RPBE run on AlGa₂Ni₂ (P3̄m1, no. 164), slab: large (remark: +0.87 eV and +0.97 eV on other faces) finished: RPBE adsorption energy of H relative to that of CO = 0.44 eV